DFT results

Ga4AlN2As3 in R3m, +1% biaxial strain in the (0001) plane | optB86b-vdW | density of states within about 0.2 eV of the Fermi level 0.108 states/eV per atom
Au2Al in Cmmm | optB86b-vdW | density of states within about 0.2 eV of the Fermi level 0.221 states/eV per atom
VRu2Zn in Fm-3m, at 10 GPa | GGA-PBEsol | density of states within about 0.2 eV of the Fermi level 0.909 states/eV per atom | mean Fermi velocity 3.268 10⁵ m/s
MnGa in Cmcm, +2.4% shear strain between [100] and [010] | TM | density of states within about 0.2 eV of the Fermi level 0.673 states/eV per atom | mean Fermi velocity 4.088 10⁵ m/s | spin polarisation near the Fermi level -34.44 % | largest spin moment on one atom 3.155 μB
FeGa2O4 in P-3m1 | TASK | density of states within about 0.2 eV of the Fermi level 0.347 states/eV per atom | spin polarisation near the Fermi level -86.69 % | largest spin moment on one atom 3.896 μB
titanium trichloride in R-3, at 3 GPa | r2SCAN+D3(BJ) | density of states within about 0.2 eV of the Fermi level 0.672 states/eV per atom | spin polarisation near the Fermi level 100 % | largest spin moment on one atom 0.826 μB
Ta2SiP in P4mm | rVV10 | density of states within about 0.2 eV of the Fermi level 0.495 states/eV per atom | mean Fermi velocity 4.166 10⁵ m/s
Ti2Se3 in R-3c | PBEsol+SOC | density of states within about 0.2 eV of the Fermi level 0.795 states/eV per atom
eta-Ti3N2, at 15 GPa | HSE | density of states within about 0.2 eV of the Fermi level 0.240 states/eV per atom
TiZr2Al in I4/mmm, on the lattice of ScZr2Al | r2SCAN+SOC | density of states within about 0.2 eV of the Fermi level 0.929 states/eV per atom | mean Fermi velocity 2.913 10⁵ m/s
SrCo2Sn2 in I4/mmm | DFT-LDA | density of states within about 0.2 eV of the Fermi level 0.823 states/eV per atom
HfTaNb2N4 in P4mm | DFT-LDA | density of states within about 0.2 eV of the Fermi level 0.420 states/eV per atom